DFT results

crystal	space group	system	method	remark	defect formation energy [eV]
Y2ScAlN4	R-3m	neutral Al-on-Sc antisite defect, supercell size: 32 atoms, reference: pure elements	WC	doubtful: it includes the strain energy of another functional's geometry	2.4
BaSrTi2O6 (BST 50/50)	Pm	neutral O monovacancy (site 3 of 4), supercell size: 30 atoms, reference: pure elements	PBE	doubtful: it includes the strain energy of another functional's geometry	5.1
YPtSb	F-43m	neutral Sb-on-Y antisite, 24-atom cell, from the pure elements	PBEsol	-	3.3
W3MoSSe7	P3m1	neutral Se monovacancy (site 5 of 7), supercell size: 36 atoms, reference: pure elements	LDA	doubtful: it includes the strain energy of another functional's geometry	3.2